Simulation summary

compound & space group & functional & result \\
\hline
La$_{2}$CuGe$_{3}$ & Fmmm & r²SCAN & electron occupation of the 4s subshell per germanium atom 1.3; centre of gravity of the occupied Ge 4s states with respect to the Fermi energy -9.06 eV; electron occupation of the 4p subshell per germanium atom 2.9; centre of gravity of the occupied Ge 4p states with respect to the Fermi energy -3.02 eV \\
Ca$_{2}$Ir$_{3}$Sn$_{5}$ & Cmc2$_{1}$ & r²SCAN & electron occupation of the 5d subshell per iridium atom 8.3; centre of gravity of the occupied Ir 5d states with respect to the Fermi energy -2.52 eV; electron occupation of the 5s subshell per tin atom 1.5; centre of gravity of the occupied Sn 5s states with respect to the Fermi energy -7.64 eV; electron occupation of the 5p subshell per tin atom 2.8; centre of gravity of the occupied Sn 5p states with respect to the Fermi energy -3.31 eV \\
BaCuGe & Pnma & r²SCAN & electron occupation of the 5p subshell per barium atom 6.0; centre of gravity of the occupied Ba 5p states with respect to the Fermi energy -13.96 eV; electron occupation of the 3d subshell per copper atom 9.7; centre of gravity of the occupied Cu 3d states with respect to the Fermi energy -3.19 eV; electron occupation of the 4s subshell per germanium atom 1.7; centre of gravity of the occupied Ge 4s states with respect to the Fermi energy -8.30 eV \\
FeWO3F2 & Cmcm & r2SCAN+U & electron occupation of the 3d subshell per iron atom 6.1; VBM-referenced center of mass of the occupied Fe 3d partial DOS -3.13 eV; electron occupation of the 5d subshell per tungsten atom 2.9; VBM-referenced center of mass of the occupied W 5d partial DOS -5.88 eV; electron occupation of the 2p subshell per oxygen atom 4.8; VBM-referenced center of mass of the occupied O 2p partial DOS -4.19 eV \\
SrEuZrTiO$_{6}$ & F$\bar{4}$3m & r²SCAN & electron occupation of the 3d subshell per titanium atom 2.0; centre of gravity of the occupied Ti 3d states with respect to the Fermi energy -6.09 eV; electron occupation of the 2p subshell per oxygen atom 5.0; centre of gravity of the occupied O 2p states with respect to the Fermi energy -5.02 eV \\
Co$_{2}$MnGa & P4/mmm & r²SCAN & electron occupation of the 3d subshell per cobalt atom 7.9; centre of gravity of the occupied Co 3d states with respect to the Fermi energy -1.65 eV; electron occupation of the 3d subshell per manganese atom 5.7; centre of gravity of the occupied Mn 3d states with respect to the Fermi energy -2.23 eV; electron occupation of the 4s subshell per gallium atom 1.2; centre of gravity of the occupied Ga 4s states with respect to the Fermi energy -7.46 eV \\
NbP$_{2}$S$_{6}$ & P1 & r2SCAN+rVV10 & electron occupation of the 4d subshell per niobium atom 3.8; VBM-referenced center of mass of the occupied Nb 4d partial DOS -3.36 eV; electron occupation of the 3p subshell per phosphorus atom 2.9; electron occupation of the 3p subshell per sulfur atom 4.4; VBM-referenced center of mass of the occupied S 3p partial DOS -3.36 eV \\
AgFeBr$_{4}$ & P$\bar{4}$2c & r2SCAN+U+rVV10 & electron occupation of the 4d subshell per silver atom 9.9; VBM-referenced center of mass of the occupied Ag 4d partial DOS -1.98 eV; electron occupation of the 3d subshell per iron atom 5.9; VBM-referenced center of mass of the occupied Fe 3d partial DOS -5.78 eV; electron occupation of the 4p subshell per bromine atom 5.5; VBM-referenced center of mass of the occupied Br 4p partial DOS -2.01 eV \\
MgTiRhPd & F$\bar{4}$3m & r²SCAN & electron occupation of the 3d subshell per titanium atom 2.8; centre of gravity of the occupied Ti 3d states with respect to the Fermi energy -2.53 eV; electron occupation of the 4d subshell per rhodium atom 8.6; centre of gravity of the occupied Rh 4d states with respect to the Fermi energy -2.93 eV; electron occupation of the 4d subshell per palladium atom 9.4; centre of gravity of the occupied Pd 4d states with respect to the Fermi energy -4.02 eV \\
Fr$_{2}$PuO$_{3}$ & Cmc2$_{1}$ & r2SCAN+U & electron occupation of the 6d subshell per plutonium atom 1.7; VBM-referenced center of mass of the occupied Pu 6d partial DOS -2.73 eV; electron occupation of the 5f subshell per plutonium atom 4.7; VBM-referenced center of mass of the occupied Pu 5f partial DOS -1.33 eV; electron occupation of the 2p subshell per oxygen atom 4.9; VBM-referenced center of mass of the occupied O 2p partial DOS -2.06 eV \\
CaRhTeO6 & P312 & r²SCAN & electron occupation of the 4d subshell per rhodium atom 6.9; VBM-referenced center of mass of the occupied Rh 4d partial DOS -3.28 eV; electron occupation of the 5s subshell per tellurium atom 0.7; VBM-referenced center of mass of the occupied Te 5s partial DOS -10.18 eV; electron occupation of the 5p subshell per tellurium atom 1.2; VBM-referenced center of mass of the occupied Te 5p partial DOS -6.32 eV \\
Ag$_{4}$ZnGa$_{2}$ & Immm & r²SCAN & electron occupation of the 4p subshell per gallium atom 2.2; centre of gravity of the occupied Ga 4p states with respect to the Fermi energy -4.09 eV \\
Ag$_{3}$PdF$_{7}$ & Cm & r²SCAN & electron occupation of the 4d subshell per silver atom 9.8; VBM-referenced center of mass of the occupied Ag 4d partial DOS -1.39 eV; electron occupation of the 4d subshell per palladium atom 7.7; VBM-referenced center of mass of the occupied Pd 4d partial DOS -4.40 eV; electron occupation of the 2p subshell per fluorine atom 5.6; VBM-referenced center of mass of the occupied F 2p partial DOS -4.28 eV \\
Sr$_{2}$CdBiSb & Cmc2$_{1}$ & r2SCAN+rVV10 & electron occupation of the 5s subshell per antimony atom 1.8; VBM-referenced center of mass of the occupied Sb 5s partial DOS -8.90 eV; electron occupation of the 5p subshell per antimony atom 4.8; VBM-referenced center of mass of the occupied Sb 5p partial DOS -1.85 eV \\
TiTa$_{3}$Nb & C2/m & r²SCAN & electron occupation of the 3d subshell per titanium atom 2.8; centre of gravity of the occupied Ti 3d states with respect to the Fermi energy -1.28 eV; electron occupation of the 5d subshell per tantalum atom 4.0; centre of gravity of the occupied Ta 5d states with respect to the Fermi energy -1.66 eV; electron occupation of the 4d subshell per niobium atom 4.4; centre of gravity of the occupied Nb 4d states with respect to the Fermi energy -1.68 eV \\
Na2TlFeF6 & R3 & r2SCAN+U & electron occupation of the 2p subshell per fluorine atom 5.7; VBM-referenced center of mass of the occupied F 2p partial DOS -2.69 eV \\
MnScSn2Te5 & Cmc21 & r2SCAN+rVV10 & electron occupation of the 3d subshell per manganese atom 5.4; centre of gravity of the occupied Mn 3d states with respect to the Fermi energy -3.17 eV; electron occupation of the 3d subshell per scandium atom 1.7; centre of gravity of the occupied Sc 3d states with respect to the Fermi energy -1.92 eV; electron occupation of the 5s subshell per tin atom 1.8; centre of gravity of the occupied Sn 5s states with respect to the Fermi energy -5.95 eV \\
Pd$_{5}$Te$_{2}$ & C2/c & r²SCAN & electron occupation of the 4d subshell per palladium atom 9.3; centre of gravity of the occupied Pd 4d states with respect to the Fermi energy -2.74 eV; electron occupation of the 5s subshell per tellurium atom 1.7; centre of gravity of the occupied Te 5s states with respect to the Fermi energy -12.40 eV; electron occupation of the 5p subshell per tellurium atom 3.9; centre of gravity of the occupied Te 5p states with respect to the Fermi energy -4.74 eV \\
C16H18N2O & P-1 & r2SCAN+rVV10 & electron occupation of the 2p subshell per carbon atom 2.8; VBM-referenced center of mass of the occupied C 2p partial DOS -4.92 eV; electron occupation of the 1s subshell per hydrogen atom 0.7; VBM-referenced center of mass of the occupied H 1s partial DOS -5.61 eV; electron occupation of the 2p subshell per oxygen atom 4.4; VBM-referenced center of mass of the occupied O 2p partial DOS -4.98 eV \\
Ca3U2PuN6 & C2/m & r²SCAN & electron occupation of the 5f subshell per plutonium atom 5.1; centre of gravity of the occupied Pu 5f states with respect to the Fermi energy -1.26 eV; electron occupation of the 2p subshell per nitrogen atom 4.1; centre of gravity of the occupied N 2p states with respect to the Fermi energy -3.43 eV \\
K3U2ZrO9 & P3m1 & r2SCAN+U & electron occupation of the 4d subshell per zirconium atom 1.7; VBM-referenced center of mass of the occupied Zr 4d partial DOS -3.68 eV; electron occupation of the 2p subshell per oxygen atom 4.7; VBM-referenced center of mass of the occupied O 2p partial DOS -2.83 eV \\
TaRh$_{2}$ & C2/m & r²SCAN & electron occupation of the 5d subshell per tantalum atom 3.7; centre of gravity of the occupied Ta 5d states with respect to the Fermi energy -3.34 eV; electron occupation of the 4d subshell per rhodium atom 8.2; centre of gravity of the occupied Rh 4d states with respect to the Fermi energy -3.13 eV \\
RhAg7 & Fm-3m & r²SCAN & electron occupation of the 4d subshell per rhodium atom 8.7; centre of gravity of the occupied Rh 4d states with respect to the Fermi energy -1.12 eV; electron occupation of the 4d subshell per silver atom 9.9; centre of gravity of the occupied Ag 4d states with respect to the Fermi energy -4.54 eV \\
ZnFeSnO$_{4}$ & P4$_{1}$22 & r2SCAN+U & electron occupation of the 3d subshell per zinc atom 9.9; VBM-referenced center of mass of the occupied Zn 3d partial DOS -5.87 eV; electron occupation of the 3d subshell per iron atom 6.2; VBM-referenced center of mass of the occupied Fe 3d partial DOS -3.24 eV; electron occupation of the 5s subshell per tin atom 0.6; VBM-referenced center of mass of the occupied Sn 5s partial DOS -8.07 eV \\
SrY$_{2}$Ir$_{9}$ & R$\bar{3}$m & r²SCAN & electron occupation of the 4d subshell per yttrium atom 2.1; centre of gravity of the occupied Y 4d states with respect to the Fermi energy -2.74 eV; electron occupation of the 5d subshell per iridium atom 8.0; centre of gravity of the occupied Ir 5d states with respect to the Fermi energy -3.05 eV \\
Rb$_{3}$BaCe$_{2}$S$_{6}$ & C2/m & r2SCAN+rVV10 & electron occupation of the 4p subshell per rubidium atom 6.0; centre of gravity of the occupied Rb 4p states with respect to the Fermi energy -11.08 eV; electron occupation of the 5p subshell per barium atom 6.0; centre of gravity of the occupied Ba 5p states with respect to the Fermi energy -12.55 eV; electron occupation of the 5d subshell per cerium atom 2.0; electron occupation of the 4f subshell per cerium atom 1.1 \\
C6H6LiNO4 & P21/c & r2SCAN+rVV10 & electron occupation of the 2p subshell per carbon atom 2.7; VBM-referenced center of mass of the occupied C 2p partial DOS -5.23 eV; electron occupation of the 2p subshell per oxygen atom 4.8; VBM-referenced center of mass of the occupied O 2p partial DOS -3.06 eV; electron occupation of the 2p subshell per nitrogen atom 2.6; VBM-referenced center of mass of the occupied N 2p partial DOS -7.12 eV \\
K5VO4F2 & Amm2 & r²SCAN & electron occupation of the 2p subshell per fluorine atom 5.8; VBM-referenced center of mass of the occupied F 2p partial DOS -1.98 eV \\
double perovskite Sr$_{2}$TmSbO$_{6}$ & - & r²SCAN & electron occupation of the 5d subshell per thulium atom 1.3; VBM-referenced center of mass of the occupied Tm 5d partial DOS -2.24 eV; electron occupation of the 5s subshell per antimony atom 0.7; VBM-referenced center of mass of the occupied Sb 5s partial DOS -7.11 eV; electron occupation of the 5p subshell per antimony atom 1.1; VBM-referenced center of mass of the occupied Sb 5p partial DOS -3.92 eV \\
Ta4Pd3Te16 & C2/m & r2SCAN+rVV10 & electron occupation of the 4d subshell per palladium atom 9.2; centre of gravity of the occupied Pd 4d states with respect to the Fermi energy -3.69 eV; electron occupation of the 5d subshell per tantalum atom 4.0; centre of gravity of the occupied Ta 5d states with respect to the Fermi energy -2.90 eV; electron occupation of the 5s subshell per tellurium atom 1.8; centre of gravity of the occupied Te 5s states with respect to the Fermi energy -11.46 eV \\
GaTh$_{5}$Se$_{4}$ & I4/m & r2SCAN+rVV10 & electron occupation of the 4s subshell per gallium atom 1.1; centre of gravity of the occupied Ga 4s states with respect to the Fermi energy -6.07 eV; electron occupation of the 4p subshell per gallium atom 2.2; centre of gravity of the occupied Ga 4p states with respect to the Fermi energy -1.55 eV; electron occupation of the 6d subshell per thorium atom 2.8; centre of gravity of the occupied Th 6d states with respect to the Fermi energy -3.07 eV \\
C$_{7}$H$_{7}$NO$_{3}$S & P$\bar{1}$ & r2SCAN+rVV10 & electron occupation of the 2p subshell per nitrogen atom 1.8; VBM-referenced center of mass of the occupied N 2p partial DOS -8.29 eV; electron occupation of the 3p subshell per sulfur atom 2.7; VBM-referenced center of mass of the occupied S 3p partial DOS -4.70 eV \\